DFT results

We ran r²SCAN on Sc4C2BiAs in P-6m2, no. 187 and found that its interband ε2 (3 eV) is 9.7 and its interband ε2 (5 eV) is 8.5.

When yttrium rhodium silicide (Y2Rh6Si) in Fm-3m, no. 225 is calculated with r²SCAN, the volume is 16.4 Å³ per atom.